| Formula | Symmetry | Theory | Result | experiment |
|---|---|---|---|---|
| orthorhombic CdLuNaTe₃ | Cmcm, No. 63 | r2SCAN+rVV10 with independent particles and r2SCAN+rVV10's gap | ε∞ (IPA) 7.89; spread in the absorption edge across light polarizations 0.63 eV | - |
| tetragonal Ga₅In₄Cs₃ | I4̄m2, No. 119 | r2SCAN with independent particles and r2SCAN's gap | ε∞ (IPA) 28.11; spread in the absorption edge across light polarizations 0.21 eV | - |
| rhombohedral Sn₂SeS₃ | R3̄m, No. 166 | r2SCAN+rVV10 with independent particles and r2SCAN+rVV10's gap | ε∞ (IPA) 7.71; spread in the absorption edge across light polarizations 0.12 eV | - |
| Na2PtI6 | P312 | r2SCAN+rVV10 with independent particles and r2SCAN+rVV10's gap | ε∞ (IPA) 6.43; spread in the absorption edge across light polarizations 0.04 eV | - |
| chalcopyrite ZnSnAs2 | I-42d | r2SCAN+rVV10 with independent particles and HSE06's gap | ε∞ (IPA) 12.41; spread in the absorption edge across light polarizations 0.00 eV; theoretical maximum solar cell efficiency for a film 30 nm thick 8.3 %; α(589 nm) 12.18 per μm | electronic permittivity = 13 (in the basal plane) |
| trigonal Ga₃SbTe₂ | P3m1, No. 156 | r2SCAN+rVV10 with independent particles and HSE06's gap | ε∞ (IPA) 10.72; spread in the absorption edge across light polarizations 1.12 eV; theoretical maximum solar cell efficiency for a film 30 nm thick 4.0 %; α(589 nm) 4.36 per μm | - |
| CaAlSiH | P-3m1 | an independent-particle absorption spectrum (r2SCAN+D3, shifted to HSE06's gap) | ε∞ (IPA) 12.65; α(1310 nm) 0.00 per μm; spread in the absorption edge across light polarizations 0.00 eV; calculated absorption onset relative to the band gap 0.47 eV | - |
| hexagonal InSrON | P6₃mc, No. 186 | r2SCAN with independent particles and r2SCAN's gap | ε∞ (IPA) 5.64; spread in the absorption edge across light polarizations 0.37 eV | - |
| rutile (titanium dioxide) | - | r2SCAN with independent particles and G0W0's gap | ε∞ (IPA) 5.99 | electronic permittivity = 7.37 (rutile, weighted mean over directions) |
| SrAl2Se4 | I422 | r2SCAN with independent particles and G0W0's gap | ε∞ (IPA) 4.73; V-number 23.5; spread in the absorption edge across light polarizations 0.02 eV; α(230 nm) 18.44 per μm | - |
| Cd2ZnTe3 | Cmc21 | r2SCAN+rVV10 with independent particles and r2SCAN+rVV10's gap | ε∞ (IPA) 7.74; spread in the absorption edge across light polarizations 0.11 eV | - |
| KNbSe2 | P63/mmc | r2SCAN+rVV10 with independent particles and r2SCAN+rVV10's gap | ε∞ (IPA) 11.52; spread in the absorption edge across light polarizations 0.43 eV | - |